Computed values

According to DFT-r2SCAN, the (010) surface of Co3B [Cmcm, No. 63] has a surface energy of 2.45 J/m².
According to DFT-r2SCAN, the (001) surface of K2NiF4-type Ca2SiO4 [I4/mmm] has a surface energy of 0.90 J/m².
According to DFT-r2SCAN, the (011) surface of WOs [Pmma] has a surface energy of 2.93 J/m².
At the r²SCAN+D4 level, the (011) surface of TeS2 [P212121, No. 19] shows a surface energy of 0.13 J/m².
At the DFT-r2SCAN level, the (100) surface of SiB5C [Cm, No. 8] (remark: may be polar) shows a surface energy of 2.69 J/m².
According to DFT-r2SCAN, the (11-22) surface of Sc2Hf2Fe5Co3 [P-6m2] has a surface energy of 2.32 J/m².
According to DFT-PBEsol, the (013) surface of Co2Rh [Pnma] has a surface energy of 2.66 J/m².
At the DFT-r2SCAN level, the (331) surface of MnFe5 [F-43m] shows a surface energy of 2.18 J/m².
At the r²SCAN+rVV10 level, the (110) surface of CuMgCdInSe4 [I-4, No. 82] shows a surface energy of 0.86 J/m².
According to DFT-r2SCAN, the (110) surface of ScPdBe2 [Fm-3m, No. 225] has a surface energy of 1.73 J/m².
At the DFT-r2SCAN level, the (10-15) surface of NbMn4P5 [P-6m2, No. 187] shows a surface energy of 1.26 J/m².
At the DFT-r2SCAN level, the (0001) surface of MnCr2VTe6 [R-3, No. 148] shows a surface energy of 0.49 J/m².
According to DFT-r2SCAN, the (010) surface of Ti3BO [Pnma, No. 62] has a surface energy of 2.27 J/m².
According to DFT-r2SCAN, the (0001) surface of ZrTiCr2Ge2 [P-62m, No. 189] has a surface energy of 1.99 J/m².
According to DFT-PBEsol, the (110) surface of Fe4Be3Si [I4/mcm, No. 140] has a surface energy of 2.68 J/m².
At the DFT-r2SCAN level, the (110) surface of Nb2Mo2Mn8InAlSn2 [P4/mmm, No. 123] shows a surface energy of 1.52 J/m².
At the DFT-r2SCAN level, the (100) surface of Zr2TiO6 [I41/amd, No. 141] shows a surface energy of 0.98 J/m².
According to DFT-r2SCAN, the (010) surface of Fe3Al2B2 [Cmmm] has a surface energy of 1.87 J/m².
At the DFT-r2SCAN level, the (01-11) surface of CaMg2N2 [P-3m1, No. 164] shows a surface energy of 1.04 J/m².
At the DFT-r2SCAN level, the (20-21) surface of W3OsC2 [P-6m2, No. 187] shows a surface energy of 3.52 J/m².
According to r²SCAN+rVV10, the (011) surface of Cs2CoBr4 [Pnma, No. 62] has a surface energy of 0.22 J/m².
At the DFT-r2SCAN level, the (20-21) surface of MnIrB [P-62m, No. 189] shows a surface energy of 2.07 J/m².
At the DFT-r2SCAN level, the (101) surface of Hf10MnSb5 [I422] shows a surface energy of 1.61 J/m².
At the DFT-PBEsol level, the (110) surface of W2MnB4 [Immm, No. 71] shows a surface energy of 2.34 J/m².